Simulation summary

Crystal & Symmetry & System & Method & Remark & Surface formation energy [J/m²] & lab value \\
\hline
stishovite (silicon dioxide) & P42/mnm, No. 136 & (100) facet, 6.3 Å thin film & r2SCAN+rVV10 & doubtful: it includes the strain energy of another functional's geometry & 1.7 & SiO2 (phase not stated): mean surface energy = 0.287 J/m² (surface free energy in vacuo) \\
InGa2Al2As5 & R3m & (11-20) surface, 4.1 Å film & DFT (PBE) & - & 0.4 & - \\
hexagonal sodium antimonide & P63/mmc, No. 194 & (0001) facet, 19.1 Å thin film & SCAN & doubtful: it includes the strain energy of another functional's geometry & 0.3 & - \\
MoFe2B4 & Immm & (001) surface, 18.8 Å film & DFT (PBEsol) & - & 2.7 & - \\
orthorhombic cesium lead tribromide & - & (010) facet, 9.1 Å thin film & DFT (PBEsol) & - & 0.2 & - \\
PdAu & R-3m, No. 166 & (11-20) facet, 5.7 Å thin film & PET-MAD-S 1.6 (machine-learned potential) & - & 1.4 & - \\
ordered Zr0.5Ti0.5WC2 & C2/m, No. 12 & (010) facet, 4.7 Å thin film & DFT (PBE) & - & 3.0 & - \\
Co3PdGe4 & C2/m, No. 12 & (100) facet, 5.8 Å thin film & DFT (PBE) & - & 1.7 & - \\
InGaAlN3 & P3m1, No. 156 & (11-20) facet, 6.6 Å thin film & PBE+D3 & doubtful: it includes the strain energy of another functional's geometry & 1.7 & - \\
Li6TeO6 (lithium orthotellurate) & R-3, No. 148 & (10-11) facet, 5.0 Å thin film & DFT (PBE) & - & 0.5 & - \\
TlBi2 & P6/mmm, No. 191 & (11-20) facet, 14.4 Å thin film & r2SCAN meta-GGA & doubtful: it includes the strain energy of another functional's geometry & 0.2 & - \\
Hf2N2Se & P-3m1, No. 164 & (10-11) facet, 5.6 Å thin film & vdW-DF & doubtful: it includes the strain energy of another functional's geometry & 2.0 & - \\